[DFT-r2SCAN] CaLaPuN₃ (calcium lanthanum plutonium nitride) [P2₁/m, #11]: saturation magnetic polarisation Js = 0.48 T
[DFT-r2SCAN] intermetallic Gd₃Ru [Pnma, #62]: local magnetic moment on Ru = -0.37 Bohr magnetons
[DFT-r2SCAN] Cu2ZnSiSe4 [I-42m]: linear pressure coefficient of Eg = 60.1 meV/GPa, calculated dE_g/d ln V = -4.32 eV, calculated hydrostatic deformation potential of the lowest direct gap (dE/d ln V) = -4.32 eV, bulk modulus B = 71.9 GPa
[r²SCAN+rVV10] TlSrBr2Cl [Cmcm]: enthalpy of formation = -1.96 eV atom⁻¹
[DFT-r2SCAN] intermetallic Fe₄NiRh₅ [P4/mmm, #123]: resistivity–mean free path product along the worst axis = 23.6 ×10⁻¹⁶ Ω m², current spin polarization = 70 %
[r²SCAN+rVV10] Y₂N (yttrium nitride) [P3̄m1, #164]: enthalpy of formation = -1.29 eV atom⁻¹
[DFT-r2SCAN] orthorhombic VBaS₃ [Cmc2₁, #36]: modulus of the vanadium nuclear quadrupole coupling e²Qq/h = 11.3 MHz, highest ν_NQR(V) = 2.42 MHz
[r²SCAN+rVV10] MgGa₂S₄ (magnesium gallium sulfide) [R3̄m, #166]: effective hole mass parallel to the ab plane = 1.7 m_0
[DFT-r2SCAN] intermetallic Mn₂Fe [P6̄2m, #189]: saturation magnetic polarisation Js = 2.82 T, spin polarisation P(EF) = -13 %
[DFT-r2SCAN] SrYZn2 [P4/mmm]: imaginary part of the dielectric constant due to interband transitions at 0.5 eV = 43, imaginary part of the dielectric constant due to interband transitions at 0.75 eV = 46, imaginary part of the dielectric constant due to interband transitions at 1 eV = 22, imaginary part of the dielectric constant due to interband transitions at 1.25 eV = 14, imaginary part of the dielectric constant due to interband transitions at 1.5 eV = 13, imaginary part of the dielectric constant due to interband transitions at 2 eV = 13
[DFT-r2SCAN] Fe3Al [R-3m]: 3d orbital population per Fe atom (occupied states) = 6.8, EF-referenced center of mass of the occupied Fe 3d partial DOS = -2.60 eV, 3p orbital population per Al atom (occupied states) = 2.7, EF-referenced center of mass of the occupied Al 3p partial DOS = -4.14 eV
[DFT-r2SCAN] intermetallic Ag₅Au₂Zn [Pbam, #55]: Fermi-level DOS projected onto Ag 4d orbitals (per eV per Ag atom) = 0.043, Fermi-level DOS projected onto Au 5d orbitals (per eV per Au atom) = 0.079, Fermi-level DOS projected onto Zn 3d orbitals (per eV per Zn atom) = 0.005